- rock-salt titanium(III) nitride: r2SCAN unit-cell edge length a 4.240 Å, volumetric mass density 5.392 g/cm3, average nearest-neighbor distance 2.120 Å, mean interatomic distance between titanium and its 6 nearest neighbouring atoms 2.120 Å; vs experimental value: a = 4.241 Å (NaCl type, 298 K, 50.0 at.% N), density = 5.4 g/cm³ (cubic (fcc))
- CuAuS2F2 in P2/m, 1 + 1 superlattice: r2SCAN+D3(BJ) (remark: doubtful) unit-cell edge length a 5.197 Å